Q: What does DFT (r2SCAN) give for MoGe2 in Pnma?
A: The mean on-site force constant Φii of Mo is 287 N/m and the mean on-site force constant Φii of Ge is 175 N/m.

Q: What does DFT (r2SCAN) give for AlCrS3 in Pnma?
A: The mean on-site force constant Φii of Al is 215 N/m, the mean on-site force constant Φii of Cr is 189 N/m and the mean on-site force constant Φii of S is 159 N/m.